Computed values

bixbyite diindium trioxide, defect pair of Zn substituting for In and interstitial F, charge -1, spin 1/2, on the In site with 6 O at a mean 2.18 Å, about C1 symmetry, nucleus: Zn with 6 O at 2.01 to 2.28 Å, part of the defect, 2.01 Å from the atom with the most spin by DD-PBE0 on HSE06 geometries -> quadrupole coupling constant of ⁶⁷Zn -18.8 MHz, atomic spin population (Voronoi partitioning) 0.000 electrons
corundum (aluminum(III) oxide), defect pair of N substituting for O and Zn substituting for Al, charge -1, spin 1/2, about C1 symmetry, nucleus: Zn with 5 O at 1.94 to 2.19 Å and 1 N at 2.20 Å, part of the defect, 2.2 Å from the atom with the most spin by DFT-HSE06 -> quadrupole coupling constant of ⁶⁷Zn 14.2 MHz, quadrupole asymmetry parameter 0.16, atomic spin population (Voronoi partitioning) 0.042 electrons, atomic s spin population ρs (PAW sphere) 0.001 electrons, atomic p spin population ρp (PAW sphere) 0.007 electrons, d-orbital spin population in the atom's PAW sphere 0.031 electrons
indium gallium zinc oxide (P2/m, No. 10), defect pair of Li substituting for Zn and antisite Zn on the Ga sublattice, Ga and Zn ordered in rows, charge +1, spin 3/2, about C1 symmetry, nucleus: Zn with 4 O at 1.94 to 1.98 Å, 6.26 Å from the atom with the most spin by DD-PBE0 on HSE06 geometries -> quadrupole coupling constant of ⁶⁷Zn -6.42 MHz, atomic spin population (Voronoi partitioning) 0.015 electrons